DFT results

r²SCAN predicts that LaCoAl in C2/m has a mean distance from the Co site to its 7 nearest neighbours of 2.570 Å.